Within rev-vdW-DF2, Rb7I5 (#160) is found to have a ΔE_f of -1.16 eV per atom.
In experiments on WTe2 (Pmn21), the formation enthalpy is -38 kJ/mol (single crystal, 298.15 K, fluorine combustion calorimetry). Within DFT (PBE), 2H-WTe2 (#194) is found to have a ΔE_f of -0.07 eV per atom.
SrSiH2 (#62) was studied in r2SCAN meta-GGA, where its cell volume per atom equals 15.8 A^3/atom.
LaCoRuSi2 (I-4m2) was studied in r2SCAN meta-GGA, where its cell volume per atom equals 17.0 A^3/atom.
Experiment gives CsBr (Pm-3m) a band gap of 7.3 eV. CsCl-type CsBr (#221) was studied in DFT (PBE), where its theoretical lowest direct bandgap equals 4.27 eV.
RhVO4 (#35) was studied in HSE06 hybrid DFT, where its theoretical lowest direct bandgap equals 1.19 eV.
Within HSE06 hybrid DFT, ZnGeF6 (#43) is found to have a theoretical lowest direct bandgap of 7.71 eV, a mass density of 3.60 g/cm3 and an E_hull (compound itself excluded from the hull) of 54 meV atom⁻¹.
Fe5V3O12 (#146) was studied in r2SCAN+U, where its ΔE_f equals -2.01 eV per atom.
Fe2O(AsO4) (#109) was studied in r2SCAN+U, where its net magnetic moment μ equals 0.00 μ_B/atom.
Within r2SCAN meta-GGA, Ba2O(O2) (#187) is found to have a cell volume per atom of 19.6 A^3/atom.
NH4FeO2 (I-42d) was studied in r2SCAN meta-GGA, where its cell volume per atom equals 8.3 A^3/atom.
GdMgBC2 (#12) was studied in r2SCAN meta-GGA, where its bulk modulus B equals 103 GPa.